Simulation summary

r2SCAN+rVV10 predicts that a stack of 4 MoS2 monolayers arranged as AbA CaC AcA CaC (sites lettered from the bottom, anions in capitals) has a lattice constant a (taken from the isolated layer and kept fixed) of 3.171 Å.

optB86b-vdW gives an antiparallel bilayer of PtS2 on H-MoTe2 sliding from AbA BaC to AbA CbA stacking (sites lettered from the bottom, anions in capitals, strained to a common lattice) (remark: not checked against measurements) a lattice constant of 3.531 Å, a change in the vacuum-to-vacuum electric potential difference, top minus bottom of -68.7 mV and a switchable P_2D (half the absolute change in vertical dipole per area) of 0.304 pC/m.

optB86b-vdW predicts that a 4-layer stack of WSe2 in AbA BcB CaC BcB stacking (sites lettered from the bottom, anions in capitals) (remark: not checked against measurements) has a lattice constant a (taken from the isolated layer and kept fixed) of 3.297 Å, an Eb per interface of 24.80 meV/Å^2, a potential step ΔV (upper minus lower vacuum) of -50.7 mV and an out-of-plane dipole moment per unit area P_2D (positive upward) of -0.449 pC/m.

rev-vdW-DF2 predicts that a stack of α-In2Se3-type Ga2Se3 (fourfold side up), α-In2Se3-type Ga2Se3 (fourfold side down) and α-In2Se3-type Ga2Se3 (fourfold side down) (bottom to top) in AcBbA BaAcB AbBcA stacking (sites lettered from the bottom, anions in capitals) (remark: not checked against measurements) has a lattice constant a (taken from the isolated layer and kept fixed) of 3.808 Å.

rev-vdW-DF2 predicts that AP-stacked bilayer SnSe2 along the sliding path from AbC AcB to AbC BaC (at +4% biaxial strain, sites lettered from the bottom, anions in capitals) (remark: not checked against measurements) has a fixed lattice constant (a = (1 + ε)a_monolayer at the applied strain ε) of 3.992 Å, a change in the vacuum-to-vacuum electric potential difference, top minus bottom of -88.3 mV, a switchable P_2D (half the absolute change in vertical dipole per area) of 0.391 pC/m, a monolayer 2D elastic constant C11 of 43.3 N/m and a monolayer 2D elastic constant C12 of 8.4 N/m.

r2SCAN+rVV10 predicts that a stack of two identically oriented BN monolayers gliding from the Ab Bc to the Ab Ca arrangement (under a vertical pressure of 1 GPa, sites lettered from the bottom, anions in capitals) (remark: not checked against measurements) has a lattice constant a (taken from the isolated layer and kept fixed) of 2.498 Å, a change in the vacuum-to-vacuum electric potential difference, top minus bottom of -284.0 mV, a switchable P_2D (half the absolute change in vertical dipole per area) of 1.257 pC/m, a barrier height along the sliding path of 5.80 meV per unit cell, a sliding energy barrier per unit area of 1.073 meV/Å^2 and a peak interlayer shear stress τ_max of 370 MPa.

optB86b-vdW gives a 4-layer stack of H-MoTe2 in AbA BcB CaC BcB stacking (sites lettered from the bottom, anions in capitals) (remark: not checked against measurements) a lattice constant a (taken from the isolated layer and kept fixed) of 3.518 Å, an Eb per interface of 24.89 meV/Å^2, a potential step ΔV (upper minus lower vacuum) of -57.2 mV and an out-of-plane dipole moment per unit area P_2D (positive upward) of -0.506 pC/m.

optB86b-vdW predicts that a stack of MoS2, MoS2 and WS2 (bottom to top) in AbA BaB CbC stacking (sites lettered from the bottom, anions in capitals, strained to a common lattice) (remark: not checked against measurements) has a lattice constant of 3.164 Å, an Eb per interface of 25.24 meV/Å^2, a potential step ΔV (upper minus lower vacuum) of 93.2 mV and an out-of-plane dipole moment per unit area P_2D (positive upward) of 0.825 pC/m.

DFT-LDA predicts that 3L MoSe2/WSe2/MoSe2 (AbA BcB CaC, bottom → top) (sites lettered from the bottom, anions in capitals, strained to a common lattice) (remark: not checked against measurements) has a lattice constant of 3.247 Å, a potential step ΔV (upper minus lower vacuum) of -134.8 mV and an out-of-plane dipole moment per unit area P_2D (positive upward) of -1.194 pC/m.

DFT-LDA predicts that a 4-layer-thick MoSe2 nanosheet with AbA-CaC-BcB-CbC stacking order (sites lettered from the bottom, anions in capitals) (remark: not checked against measurements) has a lattice constant a (taken from the isolated layer and kept fixed) of 3.244 Å, a potential step ΔV (upper minus lower vacuum) of 138.0 mV and an out-of-plane dipole moment per unit area P_2D (positive upward) of 1.222 pC/m.

rev-vdW-DF2 gives bilayer α-In2Se3 with oppositely polarized layers (tetrahedral sides inward) sliding from AcBbA BcCaB into AcBbA CaAbC registry (under a vertical pressure of 0.5 GPa, sites lettered from the bottom, anions in capitals) (remark: not checked against measurements; a layer's own planes slip at some shifts, so it may keep its form only by symmetry) a lattice constant a (taken from the isolated layer and kept fixed) of 4.057 Å, a change in the vacuum-to-vacuum electric potential difference, top minus bottom of 25.4 mV and a switchable P_2D (half the absolute change in vertical dipole per area) of 0.113 pC/m.

optB86b-vdW gives 5L-WS2 in the AbA/BaB/AcA/BaB/AbA stacking configuration (sites lettered from the bottom, anions in capitals) (remark: not checked against measurements) a lattice constant a (taken from the isolated layer and kept fixed) of 3.168 Å, an Eb per interface of 25.25 meV/Å^2, a potential step ΔV (upper minus lower vacuum) of 0.0 mV and an out-of-plane dipole moment per unit area P_2D (positive upward) of 0.000 pC/m.

r2SCAN+rVV10 predicts that monolayer CuInP2S6 in the CuInP2S6-type structure (relaxed from a polar start, dipole pointing up) (remark: another form is lower than the polar one) has a lattice constant of 6.087 Å.

rev-vdW-DF2 predicts that an antiparallel bilayer of boron phosphide on WS2 sliding from AbA Ba to AbA Cb stacking (sites lettered from the bottom, anions in capitals, strained to a common lattice) (remark: not checked against measurements) has a lattice constant of 3.190 Å, a change in the vacuum-to-vacuum electric potential difference, top minus bottom of 135.0 mV and a switchable P_2D (half the absolute change in vertical dipole per area) of 0.598 pC/m.

optB86b-vdW gives an antiparallel bilayer of CdBr2 on InSe sliding from AbbA BaC to AbbA CbA stacking (sites lettered from the bottom, anions in capitals, strained to a common lattice) (remark: not checked against measurements) a lattice constant of 4.002 Å, a change in the vacuum-to-vacuum electric potential difference, top minus bottom of 15.0 mV and a switchable P_2D (half the absolute change in vertical dipole per area) of 0.066 pC/m.

r2SCAN+rVV10 gives a parallel bilayer of PtS2 sliding from AbC AbC to AbC BcA stacking (sites lettered from the bottom, anions in capitals) a lattice constant a (taken from the isolated layer and kept fixed) of 3.527 Å.

rev-vdW-DF2 predicts that a bilayer of MoSSe (Se-Mo-S from the bottom) on WSe2 sliding from AbA BaB to AbA CbC stacking (sites lettered from the bottom, anions in capitals, strained to a common lattice) (remark: not checked against measurements) has a lattice constant of 3.263 Å, a change in the vacuum-to-vacuum electric potential difference, top minus bottom of 10.2 mV and a switchable P_2D (half the absolute change in vertical dipole per area) of 0.045 pC/m.

rev-vdW-DF2 gives a parallel bilayer of ZrSe2 sliding from AbC AbC to AbC BcA stacking (sites lettered from the bottom, anions in capitals) (remark: not checked against measurements) a lattice constant a (taken from the isolated layer and kept fixed) of 3.768 Å.

optB86b-vdW predicts that a bilayer of WSSe (Se-W-S from the bottom) on WSe2 sliding from AbA BcB to AbA CaC stacking (sites lettered from the bottom, anions in capitals, strained to a common lattice) (remark: not checked against measurements) has a lattice constant of 3.262 Å, a change in the vacuum-to-vacuum electric potential difference, top minus bottom of 86.9 mV and a switchable P_2D (half the absolute change in vertical dipole per area) of 0.385 pC/m.

r2SCAN+rVV10 predicts that AP-stacked bilayer HfSe2 along the sliding path from AbC AcB to AbC BaC (under a vertical pressure of 1 GPa, sites lettered from the bottom, anions in capitals) (remark: not checked against measurements) has a lattice constant a (taken from the isolated layer and kept fixed) of 3.748 Å, a change in the vacuum-to-vacuum electric potential difference, top minus bottom of -141.2 mV, a switchable P_2D (half the absolute change in vertical dipole per area) of 0.625 pC/m, a barrier height along the sliding path of 19.22 meV per unit cell, a sliding energy barrier per unit area of 1.579 meV/Å^2 and a peak interlayer shear stress τ_max of 365 MPa.

r2SCAN+rVV10 predicts that a stack of α-In2Se3-type In2S3 (fourfold side up), α-In2Se3-type In2S3 (fourfold side down) and α-In2Se3-type In2S3 (fourfold side up) (bottom to top) in AcBbA BcCaB CbAaC stacking (sites lettered from the bottom, anions in capitals) (remark: not checked against measurements) has a lattice constant a (taken from the isolated layer and kept fixed) of 3.868 Å, a magnitude of the electrostatic potential step across a lone α-In2Se3-type In2S3 layer on this lattice of 1.64 V, an Eb per interface of 15.85 meV/Å^2, a potential step ΔV (upper minus lower vacuum) of 1656.8 mV and an out-of-plane dipole moment per unit area P_2D (positive upward) of 14.67 pC/m.

DFT-LDA gives an antiparallel bilayer of SnS2 sliding from AbC AcB to AbC BaC stacking (under a vertical pressure of 1 GPa, sites lettered from the bottom, anions in capitals) (remark: not checked against measurements) a lattice constant a (taken from the isolated layer and kept fixed) of 3.619 Å, a change in the vacuum-to-vacuum electric potential difference, top minus bottom of -79.8 mV, a switchable P_2D (half the absolute change in vertical dipole per area) of 0.353 pC/m, a barrier height along the sliding path of 33.49 meV per unit cell, a sliding energy barrier per unit area of 2.953 meV/Å^2 and a peak interlayer shear stress τ_max of 715 MPa.

r2SCAN+rVV10 gives a 4-layer stack of MoSi2N4 in AbBcBbA BcCaCcB AbBcBbA BcCaCcB stacking (sites lettered from the bottom, anions in capitals) a lattice constant a (taken from the isolated layer and kept fixed) of 2.891 Å.

optB86b-vdW predicts that a 4-layer stack of WSi2N4 in AbBcBbA BcCaCcB AbBcBbA BcCaCcB stacking (sites lettered from the bottom, anions in capitals) (remark: not checked against measurements) has a lattice constant a (taken from the isolated layer and kept fixed) of 2.908 Å, an Eb per interface of 27.57 meV/Å^2, a potential step ΔV (upper minus lower vacuum) of 142.0 mV and an out-of-plane dipole moment per unit area P_2D (positive upward) of 1.257 pC/m.

rev-vdW-DF2 predicts that AP-stacked bilayer HfS2 along the sliding path from AbC AcB to AbC BaC (at -4% biaxial strain, sites lettered from the bottom, anions in capitals) (remark: not checked against measurements) has a fixed lattice constant (a = (1 + ε)a_monolayer at the applied strain ε) of 3.472 Å, a change in the vacuum-to-vacuum electric potential difference, top minus bottom of -168.8 mV, a switchable P_2D (half the absolute change in vertical dipole per area) of 0.747 pC/m, a monolayer 2D elastic constant C11 of 105.7 N/m and a monolayer 2D elastic constant C12 of 25.3 N/m.